Simulation summary

compound & symmetry & case & method & result & measured \\
\hline
C5 Ge1 Si6 & P31m & - & r2SCAN+D3(BJ) & computed E$_g$^dir 1.869 eV & - \\
Al4 As1 Ga2 P1 Sb4 & P3m1 & biaxially strained by -0.8% in the (0001) plane & PBE & unit-cell parameter a 4.225 Å; c 20.97 Å; mass per unit volume 4.305 g/cm3; average nearest-neighbor distance 2.552 Å; minimum first-shell coordination distance d$_{min}$ of As 2.495 Å; longest As–neighbour distance in the first coordination sphere 2.550 Å & - \\
Br3 Cl5 Zr2 & P1 & biaxially strained by -2% in the (001) plane & r²SCAN & computed band gap E$_g$ 3.46 eV & - \\
beta-Sn$_3$N$_4$ & P6$_3$/m & biaxially strained by -2% in the (11-20) plane & PBE & c 3.402 Å; mass per unit volume 5.812 g/cm3; average nearest-neighbor distance 2.041 Å; minimum first-shell coordination distance d$_{min}$ of Sn 2.036 Å; longest Sn–neighbour distance in the first coordination sphere 2.077 Å; relative change in the (11-20) interplanar spacing 2.089 % & unstrained Sn3N4 (γ, spinel, Fd-3m): density = 7.42 g/cm³ \\
MnFe2Pt2Co7 & Pmm2 & +4.5% shear strain between [100] and [010] & PBE & magnetic moment 1.75 μB per atom & - \\
orthorhombic Ba$_2$In$_2$O$_5$ & - & +1% uniaxial deformation along [100] & PBEsol & E$_{strained}$ − E$_{unstrained}$ 0.418 meV/atom; axial stress under uniaxial loading (tensile positive) 0.876 GPa & - \\
SnGe3SSe3 & Pm & - & HSE06@PBE & computed band gap E$_g$ 1.09 eV & - \\
CrP & Fm-3m & - & PBEsol & formation energy from the elements -0.20 eV/atom & CrP (Pnma): formation enthalpy = -106.7 kJ/mol (298 K) \\